First-principles data

r²SCAN predicts that La2ThSc3Bi4Sb2 [C2/m] has a theoretical density of 7.74 g/cm3, a decomposition energy (negative if stable) of 32 meV per atom, a cohesive energy per atom of 4.41 eV atom⁻¹ and a density of states at the Fermi level of 0.25 per eV per atom. r2SCAN, for the best-conducting or the mean polarisation gives In3SnO6 [R3] a photon energy at which the interband ε_2 reaches 1 for the best-conducting or the mean polarization of 4.87 eV and a first plasmon energy E_p (best-conducting or mean polarisation) of 1.80 eV. r2SCAN+rVV10 predicts that Al₆Si₆B₇N₇Se₆ [P3, No. 143] has an average volume per atom of 17 Å^3/atom. r2SCANh gives ZnGeTe₂ [I4̄2d, No. 122] a calculated bandgap energy of 1.0 eV. r2SCAN+rVV10 gives sulvanite-type copper tantalum telluride (temperature: 300) a max. principal κ_L (300 K, BTE, r2SCAN) of 5.06 W/m-K, an isotopically pure average lattice thermal conductivity at 300 K (r2SCAN, BTE) of 5.13 W/m-K, a fractional four-phonon contribution to the inverse lifetime of heat-carrying phonons at 300 K from Boltzmann transport theory at the r2SCAN level of 8.0 %, a mean free path above which phonons carry half of the heat at 300 K (Boltzmann transport, r²SCAN) of 85.4 nm, a BTE-calculated LTC along the a axis at 300 K using r2SCAN of 5.06 W/m-K and a lattice thermal conductivity along the b axis at 300 K (BTE, r2SCAN) of 5.06 W/m-K. r²SCAN predicts that AgFeS2 [I-42d] has a maximum local magnetic moment of 3.39 Bohr magnetons, a net magnetization of 0.00 T and an energy change from FM to the most stable non-FM ordering of -484 meV per magnetic atom. r²SCAN predicts that Cu3In9Se14 [P1] has a ΔE_f of -0.6 eV atom⁻¹. r²SCAN gives the (001) face of Mn₂Si [P4/nmm, No. 129] a WF of 3.9 eV. GGA-PBEsol predicts that Ta2Cr4Si5 [Ibam] has an elastic shear modulus of 137 GPa and a modulus of elasticity in tension of 343 GPa. r²SCAN gives HfCuSi [I4/mmm] a calculated bandgap energy of 0.0 eV. derived from the Bethe-Salpeter equation (on r2SCAN's bands) and from G0W0 with the Bethe-Salpeter equation (from r2SCAN) gives GeTe2Se2S6O18F6 [P-1] a relative singlet–triplet splitting (E_S − E_T)/E_S of 69 %. Boltzmann equation in r2SCAN+rVV10, with S's mass set to 79 predicts that ordered MgSe₀.₅S₀.₅ [R3̄m, No. 166] (temperature: 300, mass of: S, mass: 79.0) has a r2SCAN Boltzmann-transport lattice thermal conductivity κ_lat at 300 K, averaged over x, y and z, with the mass of one element artificially changed of 7.36 W/m-K, a r2SCAN Boltzmann-transport lattice thermal conductivity κ_l along the best-conducting direction at 300 K after mass substitution on one element of 8.39 W/m-K, a minimum over directions of the lattice thermal conductivity κ_l at 300 K from r2SCAN Boltzmann transport with mass substitution on one element of 6.84 W/m-K, a ratio of maximum to minimum directional lattice thermal conductivity at 300 K from the Boltzmann transport equation with r2SCAN and an altered atomic mass for one element of 1.23, a r2SCAN BTE isotope-pure κ_ph at T = 300 K, averaged over directions, with one element assigned a different mass of 7.55 W/m-K and an average phonon linewidth-to-frequency ratio at 300 K from the r2SCAN Boltzmann transport equation with the mass of one element modified of 2.75 %. r²SCAN gives BaOs₄Si₄ [I4/m, No. 87] an incompressibility of 193 GPa. In experiments on LiInTe2 (tetragonal, I-42d), the band gap is 1.5 eV (direct). G0W0 from r2SCAN gives LiInTe2 [Pmc21] (gap: G0W0, wavelength: 589, thickness: 500) a calculated E_g (G0W0, target gap for shifting the spectrum) of 2.24 eV. r2SCAN+U, quasi-harmonic to first order gives Li2MnSi2O6 [Fdd2] a directionally averaged coefficient of linear thermal expansion α_L at 300 K from r2SCAN+U of 8.0 ppm/°C, a mean linear thermal expansion coefficient from 300 to 1000 K calculated with r2SCAN+U of 10.5 ppm/°C, a r2SCAN+U Grüneisen parameter γ at 300 K of 0.73 and a product of volumetric thermal expansion coefficient and isothermal bulk modulus at 300 K (r2SCAN+U) of 1.72 MPa/K. r²SCAN predicts that BaEuF₄ [R3̄m, No. 166] has a theoretical density of 5.61 g/cm3, a decomposition energy (negative if stable) of 15 meV per atom and a cohesive energy per atom of 5.41 eV atom⁻¹. r2SCAN+rVV10 predicts that the (11-20) surface of Nd3ScBi5 [P63/mcm] has a surface formation energy of 0.8 J/m^2. r2SCAN+U predicts that Ba₂CuO₃ [C2/m, No. 12] has a net spin moment of 0.0 Bohr magnetons per atom. When TiO2 (rutile, P42/mnm) is measured, the mean surface energy is 2.2 J/m² (anhydrous surface). r²SCAN predicts that the (0001) face of titania (TiO₂) [P3̄1m, No. 162] has a surface formation energy of 0.8 J/m^2. HSE gives LiScWMo₂O₈ [Cmc2₁, No. 36] a net spin moment of 0.0 Bohr magnetons per atom. r²SCAN gives TlSbO₂ [Cc, No. 9] a calculated smallest direct gap of 3.06 eV. r²SCAN gives Co₂BeB₂ [P4/mbm, No. 127] a ΔE_f of -0.3 eV atom⁻¹. HSE predicts that Tl₂CdGeTe₄ [I4̄2m, No. 121] has a calculated smallest direct gap of 0.98 eV. r²SCAN gives Y₂SnS₄ [R3̄m, No. 166] an elastic shear modulus of 13 GPa and a modulus of elasticity in tension of 34 GPa.